First-principles data

r2SCAN+rVV10 gives a surface Si atom (bonded to 3 Ge, and to S of the adsorbate; 0.5 Å below the adsorbate-free surface's top heavy atom) beside reacted H2S (split into SH (on Si) and H (on Ge)) on bare Si0.5Ge0.5(100), with buckled dimers (p(2×2)) (coverage 0.82 per nm²) (remark: one random arrangement of the alloy; other products may be lower) a shortest bond length Si-Ge of 2.39 Å, a longest bond length Si-Ge of 2.46 Å and a bond length Si-S (to the adsorbate) of 2.15 Å.